W4Nb4Zr2TaHf (space group Pmm2, #25) by DFT (LDA) => mean distance from Ta to its 16 nearest neighbours 3.158 Å